Computed values

vdW-DF3-opt1 gives Pb2Cd3SnS6 (P3m1) (remark: doubtful: it includes the strain energy of another functional's geometry) an E_form of -0.63 eV per atom.
SCAN gives AlAsB3N3 (P-6m2) (remark: doubtful: it includes the strain energy of another functional's geometry) an E_form of 1.87 eV per atom.